HSE06+SOC gives SrTe2 [I4/mcm] an intrinsic carrier density at 600 K of 2.2e+16 cm^-3 and an intrinsic carrier density at 900 K of 6.7e+17 cm^-3.